First-principles data

## RbAgH2Cl4 [I222]
mTASK results
remark: doubtful
hole mass (harmonic mean over directions): 4.399 m_e

## PbB2HfS6 [R-3]
DFT-LDA results
hole mass (harmonic mean over directions): 0.532 m_e

## Zn3HgCd3Te7 [R3m]
GGA-PBEsol results
remark: doubtful: the gap is so narrow that the bands may be inverted
hole mass (harmonic mean over directions): 0.116 m_e

## MgZn3Se4 [Pm]
PBEsol+D3(BJ) results
hole mass (harmonic mean over directions): 0.312 m_e
shear modulus (Hill average): 19.79 GPa
Young's modulus (Hill average): 53.92 GPa
Poisson's ratio (Hill average): 0.362
longitudinal speed of sound in a polycrystal: 4.369 km/s

## C3BrN [P21/m]
r²SCAN+D3(BJ) results
remark: doubtful: it relaxed to a cell whose proportions differ from the given one's by over 8%
hole mass (harmonic mean over directions): 1.441 m_e

## Zn2HgMgTe4 [I-42m]
AK13 results
hole mass (harmonic mean over directions): 0.371 m_e

## Cu3TlO2 [P-3m1]
r2SCAN meta-GGA results
remark: doubtful: it relaxed to a cell whose proportions differ from the given one's by over 8%
hole mass (harmonic mean over directions): 1.157 m_e

## Pb4MgSe5 [R3m]
SCAN+rVV10 results
hole mass (harmonic mean over directions): 0.704 m_e

## PbRaSe2 [R-3m]
optB88-vdW results
hole mass (harmonic mean over directions): 0.567 m_e

## MgKSbCl6 [P312]
GGA-PBEsol results
remark: doubtful
hole mass (harmonic mean over directions): 8.274 m_e

## SnSrP2O8 [C2/m]
r2SCAN meta-GGA results
remark: doubtful
hole mass (harmonic mean over directions): 2.057 m_e

## PbKCsF6 [P3m1]
TPSS results
remark: doubtful
hole mass (harmonic mean over directions): 7.791 m_e